DFT results

NdOCl in Cmme was studied in r2SCAN, where its net magnetization equals 0.00 μB/atom.